First-principles data

β-Si₃N₄(0001) (6.0 NH₂/nm², 6.0 NH/nm²), surface N atom (bonded to 2 Si, and to Al of the adsorbate; 1.5 Å below the adsorbate-free surface's top heavy atom) beside the adsorbed product of the step N-H* + AlMe2Cl → N-AlMeCl* + CH4, adsorbate coverage of 0.67 per nm² / r2SCAN on r2SCAN+rVV10 geometries (remark: the product may have lower forms) / net Bader charge of the nitrogen atom in the ground state: -2.32 e / Bader charge on N in the core-hole state, including the charge of the hole: -1.72 e